Simulation summary

With DD-PBE0 on HSE06 geometries, we obtain for substitutional lutetium on the hafnium site in polar orthorhombic HfO2 [Pca21] (charge +1, spin 1, about C1 symmetry, nucleus: Hf with 7 O at 2.02 to 2.18 Å, 3.13 Å from the atom with the most spin) (remark: a lower, rearranged state exists; the electron may be partly the host's own; the isotropic part lacks core polarization) an isotropic ¹⁷⁷Hf hyperfine coupling a of -13.7 MHz and an axial ¹⁷⁷Hf hyperfine coupling b (A∥ = a + 2b) of 0.38 MHz.